* amorphous In-Ga-Zn oxide (In:Ga:Zn = 5:1:6), H atom (neighbours Ga at 1.66 Å (which has 3 O), In at 1.88 Å (4 O); nearest O at 2.72 and 2.79 Å) at an O vacancy holding two H (charge 0; as two H on metals; the missing O was bonded to 2 In and 1 Ga; nearest metals Ga at 1.8 Å, In at 2.1 Å, Zn at 3.0 Å, In at 3.2 Å and Zn at 3.4 Å): HSE06 on r2SCAN geometries (remark: such values missed their lab check, which had only other elements; a learned potential made the glass; includes a lasting rearrangement of the glass) nuclear quadrupole coupling constant C_Q of ²H 0.071 MHz, electric field gradient asymmetry parameter 0.34
* hydroxylated monoclinic ZrO2(-111) surface (4.5 bridging OH/nm²), surface Zr atom (bonded to 6 O, and to N of the adsorbate; 1.5 Å below the adsorbate-free surface's top heavy atom) beside the adsorbed product of the step O-Zr(C5H5)(NMe2)2* + H2O → O-Zr(C5H5)(NMe2)(OH)* + HNMe2 (earlier: ZrCp(NMe2)3 binds at O-H and loses NMe2 as HNMe2), adsorbed at a surface density of 0.75 × 10¹⁴ per cm²: r2SCAN ΔSCF on r2SCAN+rVV10 geometries (remark: its lab check passed, but had no case like this; the product may have lower forms; less sure for a transition metal in a compound) Zr 3d5/2 CLS relative to the substrate component -0.05 eV, initial-state Zr 3d5/2 chemical shift referenced to the substrate signal -0.03 eV, final-state component of the Zr 3d5/2 CLS (referenced to the substrate line) -0.02 eV
* AlH(OH) + H channel of gas-phase AlH2(OH) dissociation: r2SCAN-D4//ωB97X-D3(BJ) (remark: not checked against measurements) bond dissociation energy at 0 K 3.40 eV
* (001)-oriented silicon with a chemisorbed hydrogen adlayer (2×1 reconstruction), reaction GeH3(g) + H* → GeH4(g) (abstraction by a radical) at a surface Si atom, calculated in a cell of 2.36 square nanometers: transition-state theory on r2SCAN+rVV10 (remark: this method missed its lab check on barriers; a barrierless path may exist) log10 of the gas-surface reaction rate per available site (s⁻¹) at a reactant partial pressure of 1 Torr and 400 °C 4.4, log10 of the gas-surface reaction rate per available site (s⁻¹) at a reactant partial pressure of 1 Torr and 600 °C 4.3, log10 of the gas-surface reaction rate per available site (s⁻¹) at a reactant partial pressure of 1 Torr and 800 °C 4.2, log10 of the gas-surface reaction rate per available site (s⁻¹) at a reactant partial pressure of 1 Torr and 1000 °C 4.2
* substitutional O2 on the N site in a freestanding h-BN monolayer: dielectric-dependent range-separated hybrid r2SCAN (remark: the conduction band edge is a weakly bound state; such values missed their lab check) donor level (0/+) below E_c 6.29 eV, acceptor level (-/0) below E_c 4.06 eV
* neutral Cr atom interacting with a neutral I atom in vacuum, lowest-energy state found, with respect to the isolated atoms: scalar-relativistic CCSD(T) (remark: not checked against measurements; less sure, as one determinant describes the pair poorly) interaction energy ΔE_int at 0.4 Å 3842.4 eV
* diffusion of the O vacancy in bulk corundum Al2O3, charge +2: PBEsol (remark: not checked against measurements; no finite-size charge correction) E_m 1.85 eV
* a-InGaO (In:Ga = 1:1), O atom (bonded to 4 In at 2.16 to 2.32 Å), sample 4, generated by quenching, no defect introduced: HSE06 on r2SCAN geometries (remark: such values missed their lab check; a learned potential made the glass) oxygen-17 quadrupolar coupling C_Q -2.07 MHz
* reaction Zr(OH)(g) + e⁻ → Zr⁺(g) + OH(g) + 2e⁻: PBE0-D3(BJ)//ωB97X-D3(BJ) (remark: not checked against measurements; an atom's spin-orbit lowering may be too small) thermochemical onset at 0 K 11.47 eV
* SiHCl3 adsorbed on Ru/Si-terminated CsCl-type RuSi(110): detailed balance with unit sticking on rev-vdW-DF2 (remark: this method missed its lab check on binding energies; some starts fell apart, so it may be short-lived) base-10 logarithm of the desorption rate constant in s⁻¹ at 200 °C 12.4, base-10 logarithm of the desorption rate constant in s⁻¹ at 300 °C 13.0, base-10 logarithm of the desorption rate constant in s⁻¹ at 400 °C 13.3
* methylated a-SiO2 (SiOCH model) with 2.8 Si-CH3 and 1.4 OH per nm², reaction O-H* + Si3H8 → O-SiH(SiH3)2* + H2, cell footprint 1.45 nm²: rev-vdW-DF2//r2SCAN+rVV10 (remark: r2SCAN+rVV10 missed its lab check on barriers; one patch of a glass that a learned potential made; the slab may have a lower form) energy barrier with respect to the adsorbed state 1.59 eV, apparent barrier (transition state vs. separated reactants) 1.09 eV
* gas-phase fragmentation of ZrOI⁺ to O⁺ and neutral ZrI: ωB97M-V//ωB97X-D3(BJ) (remark: not checked against measurements; a ground state's spin is unsure) E_diss at 0 K 14.51 eV
* bare (0001) face of ruthenium, tetrakis(tert-butoxo)hafnium adsorbed on a full inhibitor layer of butanethiol (bound by BuSH → C4H9S* + ½ H2; 5.7 per nm²), cell footprint 1.57 nm²: r2SCAN+rVV10 minimum distance between hydrogen atoms of the molecule and hydrogen atoms of the inhibitors 2.32 angstrom, vertical position of the precursor's Hf atom relative to the topmost non-hydrogen atom of the unperturbed layer, positive above 3.8 angstrom, net Bader charge of the adsorbed molecule 0.02 e
* 3C-silicon carbide, zinc interstitial, q = +2, without phonon-carrier scattering: HSE06 (partly with r2SCAN force constants) + T-matrix and Boltzmann transport (remark: the same calculation in r2SCAN missed its lab check on dopants that give free carriers; the defect's scattering is probably a little low; may not be converged in the phonon mesh; rough, as it's largely extrapolated to long waves) phonon heat conductivity for 1 × 10²¹ defects per cubic centimeter at 300 K 78.9 W/mK
* gaseous PtF4, name: platinum tetrafluoride: ωB97X-D3(BJ) Hirshfeld atomic charge of Pt 0.84 e, lowest F Hirshfeld atomic charge -0.25 e, max. Hirshfeld charge on one F atom -0.17 e, net Hirshfeld spin population at the Pt site 1.26, lowest spin population on an individual fluorine atom from Hirshfeld analysis 0.12, maximum Hirshfeld spin population on a single F atom 0.25
* hexagonal vanadium nitride (space group P-6m2), vacancy-mediated migration of tungsten, occupying the V lattice site, associated with a missing V atom: RPBE on r2SCAN geometries (remark: not checked against measurements; activation energies built on it missed their lab check) diffusion barrier along [001] 3.37 eV, upper bound on the migration barrier for three-dimensional diffusion 3.89 eV, highest saddle-point energy for solute jumps, relative to the most stable solute–vacancy pair 3.37 eV
* InGaZnO4 in the amorphous state, O atom (of a hydroxyl; neighbours Ga at 2.11 Å (which has 5 O), Zn at 2.11 Å (6 O), In at 2.19 Å (5 O); H at 0.969 Å; 0.97 Å from the defect) at interstitial H (charge +1; as a hydroxyl; nearest metals Ga at 2.6 Å, In at 2.6 Å, Zn at 2.6 Å, Zn at 2.9 Å and Ga at 3.2 Å): HSE06 ΔSCF on r2SCAN geometries (remark: a learned potential made the glass; includes a lasting rearrangement of the glass; without the cell's charged background, about 0.2 eV higher per unit of positive charge) XPS chemical shift ΔE_b of the O 1s level relative to its mean in the defect-free film 1.43 eV
* H:Ge(100)-(2×1) with one Ge–H bond per dimer atom, ordered monolayer of the alkyne C20H38 (Ge-H* + R-C≡CH → Ge-CH=CHR*, R = octadecyl), Γ = 3.13 molecules nm⁻², 1/cell: rev-vdW-DF2 number of gauche defects in the tails 0 per cell, average number of bonds to the surface 1 per molecule, length of the bond between the molecule's carbon atom and the surface germanium atom 1.96 angstrom
* a-GaZnO (Ga:Zn = 1:2), O atom (bonded to 1 Ga and 3 Zn; 3.81 Å from the defect) at an O vacancy (charge +2; the missing O was bonded to 4 Zn; nearest metals Zn at 2.2 Å, Zn at 2.6 Å, Zn at 3.0 Å, Ga at 3.1 Å and Zn at 3.2 Å): HSE06 on r2SCAN geometries (remark: such values missed their lab check; a learned potential made the glass) oxygen-17 quadrupolar coupling C_Q 2.26 MHz
* C adatom on a freestanding InSe monolayer: r2SCAN+rVV10+SOC (remark: the same atoms are lower as another defect; such values missed their lab check) acceptor level (-/0) above E_v 1.64 eV, acceptor level (-/0) below E_c 0.41 eV, (0/-1) charge transition level relative to the vacuum level -4.60 eV
* CHCC(O)CHCCC adsorbed on Ir(211): r2SCAN+rVV10//rev-vdW-DF2 (remark: the same calculation in rev-vdW-DF2 missed its lab check) E_f [CH4(g)/H2O(g)/H2(g) reference] 9.35 eV
* an O vacancy with added NH near the interface of amorphous SiO2 on amorphous InGaZnO4, 6.4 Å into the amorphous InGaZnO4 from interface 1: TASK (remark: one site in one model; a metastable level in HSE06; the passivant doesn't stay bonded at the defect; includes a wider rearrangement of the stack; an unsure charge correction; the same calculation in HSE06 missed its lab check) trap energy E_T − E_V for the +2/+1 transition, with respect to the a-InGaZnO4 valence band 1.08 eV
* Si2N2O (space group Cmc21), interstitial H, net spin 1 μB at charge 0 and 0 μB at charge -1: HISS (remark: one charge is never the lowest (negative U); such values missed their lab check) vertical transition energy for radiative electron capture, initial charge state 0 1.22 eV, E_opt (vertical), electron photoionization to the conduction band from charge -1 6.26 eV, E_em^vert (h⁺ capture, initial q = -1) 1.17 eV, vertical photoionization energy for hole emission from charge state 0 6.21 eV
* amorphous Si3N4 with 4.3 NH2 and 4.3 NH per nm², carrying the product of N-H* + Mo(NtBu)2(NMe2)2 → N-Mo(NtBu)2(NMe2)* + HNMe2, reaction Mo(NtBu)2(NMe2)* + H2 → MoH(NtBu)2* + HNMe2, 2.33 nm² cell: optB88-vdW//r2SCAN+rVV10 (remark: not checked against measurements; its edge-sharing tetrahedra may be unusually reactive; one patch of a glass that a learned potential made; the reference surface relaxed to a lower form; the slab has a lower form) apparent barrier (transition state vs. separated reactants) 1.35 eV, reaction energy to the adsorbed products, relative to the separated reactants 0.34 eV, E(separated products) − E(separated reactants) 0.89 eV, desorption energy of the gaseous by-product 0.55 eV
* gas-phase ion-pair formation e⁻ + BEtCl2 → BEtCl⁺ + Cl⁻ + e⁻: ωB97M-V//ωB97X-D3(BJ) (remark: not checked against measurements) thermochemical onset at 0 K 8.16 eV
* dissociative electron capture by gaseous NbCl5(CO) to give NbCl4(CO)⁻ and atomic chlorine: r2SCAN-D4//ωB97X-D3(BJ) (remark: not checked against measurements) thermochemical onset at 0 K -0.06 eV
* amorphous multicomponent oxide with In, Ga and Zn cations in a mole ratio of 3:1:2, In atom (bonded to 5 O; 3.79 Å from the defect) at an O vacancy holding one H (charge +1; as H on metal; the missing O was bonded to 1 In and 3 Zn; nearest metals Zn at 2.0 Å, In at 2.1 Å, Zn at 2.4 Å, Zn at 2.5 Å and Zn at 3.4 Å): r2SCAN (remark: such values missed their lab check, which had only other elements; a learned potential made the glass) ¹¹⁵In C_Q 166 MHz, electric field gradient asymmetry parameter 0.56
* amorphous multicomponent oxide with In, Ga and Zn cations in a mole ratio of 3:2:1, H atom (neighbours Ga at 1.84 Å (which has 4 O), In at 2.01 Å (5 O); nearest O at 2.39 and 2.40 Å) at interstitial H (charge 0; as H on metal; nearest metals Ga at 1.8 Å, In at 2.0 Å, Zn at 2.4 Å, In at 2.5 Å and Ga at 2.8 Å): HSE06 on r2SCAN geometries (remark: a learned potential made the glass; the structure isn't a minimum in HSE06; this form is never the stable one in HSE06) s-projected atomic spin population (PAW sphere) 0.114 electrons
* gas-phase reaction AlH2(OiPr) → AlH3 + Me2CO: PBE0-D3(BJ) (remark: not checked against measurements; the saddle lies below the separated products) H_TS − H_reactants at 298 K, single step 121.3 kJ/mol, single-step entropy of the transition state relative to the reactants at 298 K and 1 bar -4 J/(mol K)
* bare m-HfO2(-111) surface, surface Hf atom (bonded to 6 O, and to N of the adsorbate; 1.1 Å below the adsorbate-free surface's top heavy atom) beside intact adsorbed SiMe2(NMe2)2, adsorbed at a surface density of 0.76 × 10¹⁴ per cm²: r2SCAN ΔSCF on r2SCAN+rVV10 geometries (remark: its lab check passed, but had no case like this; its calibration, in a metal, may not carry over; at best metastable, as a reacted form is lower; less sure for a transition metal in a compound) binding energy E_b of the hafnium 4f7/2 level with respect to the vacuum level of the surface without adsorbates (calibrated to one measured line) 21.76 eV
* unsupported w-AlN(0001) film (P6_3mc, 3 cation layers), 2×2 cell, with 1 × (N³⁻ added on the positive face and N³⁻ taken off on the negative face) per 33 Å² cell: PBEsol on r2SCAN+rVV10 geometries (remark: not checked against measurements; unsure, as the film's gap is nearly or fully closed in r2SCAN+rVV10) surface energy σ (mean of both faces) 3.20 J m⁻², ΔE vs. bulk WZ (P63mc) 1107.9 meV per cation, vacuum level step across the film (positive-polarization side minus negative-polarization side) -0.19 eV
* *CH3C(CH2)O → *CH3C(CH)O + *H over Cu(111): rev-vdW-DF2 (remark: not checked against measurements) Δ_rE for separately adsorbed species 0.39 eV